Compound	Case	Method	Remark	¹⁷O quadrupole coupling constant (C_Q) [MHz]
InGaZnO4 with an amorphous structure	O atom (bonded to 1 In, 1 Ga and 1 Zn; to 2 In and 1 Zn without the defect; 3.65 Å from the defect) at an O vacancy (charge 0; the missing O was bonded to 2 In, 1 Ga and 1 Zn; nearest metals In at 2.0 Å, In at 2.1 Å, Ga at 2.4 Å, Zn at 2.4 Å and In at 3.2 Å)	HSE06 on r²SCAN geometries	such values missed their lab check; a learned potential made the glass; the sign means little, as η is near 1	5.46